1. LiPd (P$\bar{6}$m2, No. 187), under biaxial strain of +3% in the (10$\bar{1}$0) plane: DFT (PBE) density of states within about 0.2 eV of the Fermi energy 0.345 states/eV per atom, ⟨v$_F$⟩ 7.151 10⁵ m/s, strain energy per atom 9.469 meV/atom, mean in-plane stress σ$_∥$ (positive = tensile) 3.553 GPa
2. Zr2GaBi (Amm2), +3% shear strain between [001] and [010]: DFT (PBE) density of states within about 0.2 eV of the Fermi energy 0.362 states/eV per atom, ⟨v$_F$⟩ 3.593 10⁵ m/s
3. C$_3$Ti$_2$Zr (I4/mmm, No. 139): DFT-LDA density of states within about 0.2 eV of the Fermi energy 0.143 states/eV per atom
4. CGePb$_2$ (P$\bar{4}$m2, No. 115): DFT-LDA density of states within about 0.2 eV of the Fermi energy 0.311 states/eV per atom, ⟨v$_F$⟩ 3.933 10⁵ m/s, C11 59.81 GPa, C12 78.60 GPa, C13 54.12 GPa, C33 72.31 GPa